At the LC-ωPBE-D3(BJ)/SMD//B3LYP-D4 level, the aqueous cleavage of the Al-O bond of Al(OH)F(H2O)-OAl(OH)2(H2O) (a cluster model of Al2O3) by F⁻ (3 further explicit waters, etchant at 1 mol/L, a path on which the metal first binds the new group) (remark: this method missed its lab check; includes the metal's uptake of water; the metal may hold too few waters; forms with a further bridge, which can be much lower, were left out) shows a G(reactant complex) − G(separated reactants) at 25 °C of 0.6 kJ mol⁻¹, a Gibbs energy of activation for TS1 measured from the separated reactants (Al-F formation and H transfer, 25 °C) of 10.3 kJ mol⁻¹, a ΔG of the intermediate vs. separated reactants (bond intact, new ligand other than H2O on the metal, 25 °C) of -30.7 kJ mol⁻¹, a ΔG of TS2 vs. separated reactants (Al–O cleavage, 25 °C) of -5.1 kJ mol⁻¹ and a Gibbs free energy change from the separated reactants to the product complex at 25 °C of -18.7 kJ mol⁻¹.

At the HSE06-D3(BJ)//r2SCAN+rVV10 level, the ligand transfer F* + Hhfac → hfac* + HF, which hands hfac to the added Zr atom (originally bonded to 6 F) on β-ZrF4(100) with one added ZrF4 unit (1.54 nm² cell) (remark: r2SCAN+rVV10 missed its lab check on barriers; a lower path may exist; the saddle may be that of another motion) shows a forward activation barrier starting from the adsorbed reactant of 1.04 eV, an apparent activation barrier relative to the separated reactants of -0.01 eV and a reverse activation energy from the adsorbed products of 0.03 eV.

According to LAK on r2SCAN geometries, an O atom (bonded to 1 In and 3 Zn; 3.41 Å from the defect) at interstitial H (charge -1; as H on metal; nearest metals Zn at 1.6 Å, Zn at 1.7 Å, Ga at 2.7 Å, In at 2.9 Å and In at 3.3 Å) in amorphous InGaZnO<sub>4</sub> generated with a cooling rate of 3 K/ps (remark: such values missed their lab check; a learned potential made the glass; usually not the lowest form at this charge) has a ¹⁷O quadrupolar coupling constant C_Q of -3.04 MHz.

At the hybrid DFT (HSE06) level, interstitial H near the interface of SiO2 on the polar faces of 4H-SiC (model 3) (5.0 Å into the 4H-SiC from interface 1, the Si face, (0001), of 4H-SiC against SiO2, bonded to 1 C + 1 Si at charge +1, bonded to 4 Si at charge -1) (remark: one site in one model; shallow levels aren't counted; its depth differs with its charge) shows a stable charge state in the p-type limit (E<sub>F</sub> at the top of the 4H-SiC valence band) of 1 e and a q(E<sub>F</sub> = E<sub>C</sub>), 4H-SiC of -1 e.

According to transition-state theory on HSE06-D3(BJ)//r2SCAN+rVV10 with a CCSD(T) cluster correction, the reaction AsH3(g) → AsH2* + H* (dissociative adsorption; AsH2 goes to the Si atom and H to the Ge atom) at two bonded surface atoms (bare Si and bare Ge) on Si(110) surface with all other surface sites capped by H (1.25 nm² surface cell) (remark: r2SCAN+rVV10 missed its lab check on barriers) has a log10 r (r in s⁻¹ per free site), from the gas phase at 1 Torr and 400 °C of 2.8, a log10 r (r in s⁻¹ per free site), from the gas phase at 1 Torr and 600 °C of 2.8, a log10 r (r in s⁻¹ per free site), from the gas phase at 1 Torr and 800 °C of 2.8, a log10 r (r in s⁻¹ per free site), from the gas phase at 1 Torr and 1000 °C of 2.8, a log10 of the surface reaction rate constant in s⁻¹, starting from the adsorbed state, at 400 °C of 7.8 and a log10 of the surface reaction rate constant in s⁻¹, starting from the adsorbed state, at 600 °C of 8.9.

According to r2SCAN+rVV10, a regular Si-O bond near the interface of amorphous SiO2 on amorphous InGaZnO4 (0.4 Å into the amorphous InGaZnO4 from interface 1, total charge 0, reaction: Si-O + H2S → Si-SH + H-O) (remark: one path at one site in one model; not checked against measurements) has a forward reaction barrier of 3.63 eV, a reverse energy barrier of 2.21 eV and a reaction energy of 1.42 eV.

At the HSE06+rVV10 on r2SCAN+rVV10 geometries level, one Cr atom on free-standing pristine monolayer 1T-SnS2 (remark: not checked against measurements; assumes that the spin changes freely) shows a ΔE‡ for passage through the sheet, relative to the landing site of 2.82 eV.

According to rev-vdW-DF2, cyclo[CH(O)CHCHCHCHCH]* on Mo(111) (remark: this method missed its lab check) has an E<sub>form</sub> (ref. H<sub>2</sub>O(g), CH<sub>4</sub>(g), H<sub>2</sub>(g)) of 4.24 eV.